Cl substituting for Al at the (211) twin boundary in θ-CuAl2, one solute atom per 0.74 nm² by GGA-PBEsol (remark: not checked against measurements) => Δ(2γ_int) per solute atom in the Rice-Wang model, solute in the as-cleaved position (negative = embrittling) -2.22 eV
single Co adatom on Ta(110) with Bi in a quarter of its top layer by r2SCAN+rVV10 (remark: not checked against measurements; the adatom is metastable, as it's lower once it enters or rearranges the surface; it may sink or react before it hops; probably depends on the cell's size; functionals disagree on its spin; the added element's arrangement is assumed) => lowest hopping diffusion barrier 0.945 eV, adatom–surface atom exchange barrier, Eex 0.183 eV
product complex of the gas-phase ligand exchange PtH(CH3)2Cp + AlH3 → PtH2(CH3)Cp + AlH2(CH3), singlet by PW6B95-D3(BJ)//ωB97X-D3(BJ) (remark: not checked against measurements) => enthalpy relative to the separated reactants at 298 K -116.1 kJ/mol
amorphous Ga-Zn oxide (Ga:Zn = 1:2), O atom (bonded to 2 Ga and 1 Zn; 3.92 Å from the defect) at interstitial H (charge +1; as a hydroxyl; nearest metals Ga at 2.5 Å, Zn at 2.6 Å, Zn at 2.7 Å, Ga at 2.8 Å and Zn at 3.0 Å) by r²SCAN (remark: such values missed their lab check; a learned potential made the glass; includes a lasting rearrangement of the glass; the sign means little, as η is near 1) => NQCC C_Q for ¹⁷O 4.71 MHz, asymmetry ηQ of the quadrupole coupling tensor 0.91
2H-MoTe2, copper atom occupying a molybdenum lattice site by HSE06 (remark: this charge state isn't settled) => nearest-neighbor Cu-Te distance (charge state +1) 2.63 Å, displacement of Cu from the lattice site in charge state +1 0.03 Å, nearest-neighbor Cu-Te distance (charge state 0) 2.62 Å, displacement of Cu from the lattice site in charge state 0 0.02 Å, nearest-neighbor Cu-Te distance (charge state -1) 2.59 Å, displacement of Cu from the lattice site in charge state -1 0.09 Å
ZnO, nitrogen atom occupying an oxygen lattice site complexed with a tin atom occupying a zinc lattice site, charge +1, Cs symmetry, local vibrational mode: the only one found about its light atoms, mainly a stretch of Sn-N by r²SCAN => KE(defect N)/KE(mode) 0.90, kinetic energy fraction of the mode localized on a Sn neighbor at 1.97 Å from the defect N 0.06, angle between the c axis and the displacement of the defect N atom 74 °
amorphous phase of In-Ga-Zn-O with 3:1:1 cation stoichiometry, O atom (bonded to 2 In and 1 Ga at 1.83 to 2.35 Å), defect-free, quenched sample 7 by r²SCAN (remark: such values missed their lab check; a learned potential made the glass) => NQCC C_Q for ¹⁷O 5.71 MHz, asymmetry ηQ of the quadrupole coupling tensor 0.02
reaction H2* + Br* → HBr* + H* on Si-terminated ZrSi2(021) (axes c < a < b) by rev-vdW-DF2 => breaking H–H bond length in the transition state 0.91 Å, H-Br separation at the saddle point for the nascent bond 1.82 Å, magnitude of the TS imaginary frequency with the slab atoms held fixed 49 cm^-1, net Bader charge of the adsorbate at the transition state -0.65 e, ZPE difference between transition state and initial state -0.08 eV